Simulation summary

LuMnSi [Pnma] by r²SCAN → intermediate principal plasma energy normalized to the largest 0.83, α_sol (flat surface) 49 %, daylight transmittance at a film thickness of 10 nm 28.4 %, −ε1/ε2 at 555 nm 0.00, reflectivity at 555 nm 44 %, polarization contrast in reflectance at 555 nm 11 points
L21 Pd₂MnSb by r²SCAN → intermediate principal plasma energy normalized to the largest 1, α_sol (flat surface) 45 %, daylight transmittance at a film thickness of 10 nm 29 %, −ε1/ε2 at 633 nm 0.00, reflectivity at 633 nm 44 %, polarization contrast in reflectance at 633 nm 0 points
In₄Bi₃As [P-43m] by r2SCAN+rVV10 (remark: only rough, in a semimetal) → intermediate principal plasma energy normalized to the largest 1
antiperovskite Mn4N [Pm-3m] by r²SCAN → intermediate principal plasma energy normalized to the largest 1, α_sol (flat surface) 53 %, daylight transmittance at a film thickness of 200 nm 0.00 %, −ε1/ε2 at 555 nm 0.00, reflectivity at 555 nm 48 %, polarization contrast in reflectance at 555 nm 0 points
CaGe [Cmcm] by r²SCAN → intermediate principal plasma energy normalized to the largest 0.83, α_sol (flat surface) 62 %, daylight transmittance at a film thickness of 10 nm 30 %, −ε1/ε2 at 633 nm 0.00, reflectivity at 633 nm 35 %, polarization contrast in reflectance at 633 nm 16 points
Sc₃Ir₂Cu [Cmmm] by r²SCAN → intermediate principal plasma energy normalized to the largest 0.92, α_sol (flat surface) 42 %, daylight transmittance at a film thickness of 10 nm 38 %, −ε1/ε2 at 633 nm 0.38, reflectivity at 633 nm 57 %, polarization contrast in reflectance at 633 nm 2 points
PaSc [P-6m2] by r2SCAN+rVV10 → intermediate principal plasma energy normalized to the largest 1, α_sol (flat surface) 28 %, daylight transmittance at a film thickness of 10 nm 20 %, −ε1/ε2 at 633 nm 0.78, reflectivity at 633 nm 72 %, polarization contrast in reflectance at 633 nm 9 points
Ta2VC3 [C2/m] by r²SCAN → intermediate principal plasma energy normalized to the largest 0.89, α_sol (flat surface) 40 %, daylight transmittance at a film thickness of 200 nm 0.00 %, −ε1/ε2 at 555 nm 0.00, reflectivity at 555 nm 43 %, polarization contrast in reflectance at 555 nm 2 points
Pd₃S [Cmcm] by r²SCAN → intermediate principal plasma energy normalized to the largest 0.66, α_sol (flat surface) 45 %, daylight transmittance at a film thickness of 10 nm 39 %, −ε1/ε2 at 633 nm 0.44, reflectivity at 633 nm 58 %, polarization contrast in reflectance at 633 nm 16 points
TaAu₄ [I4/mmm] by r²SCAN → intermediate principal plasma energy normalized to the largest 1, α_sol (flat surface) 34 %, daylight transmittance at a film thickness of 200 nm 0.00 %, −ε1/ε2 at 555 nm 0.63, reflectivity at 555 nm 60 %, polarization contrast in reflectance at 555 nm 4 points
NdMgGa [P-62m] by r²SCAN (remark: only rough, in a semimetal) → intermediate principal plasma energy normalized to the largest 0.56
PbTaSe₂ [P-6m2] by r²SCAN → intermediate principal plasma energy normalized to the largest 1, α_sol (flat surface) 54 %, daylight transmittance at a film thickness of 200 nm 0.00 %, −ε1/ε2 at 555 nm 0.00, reflectivity at 555 nm 36 %, polarization contrast in reflectance at 555 nm 11 points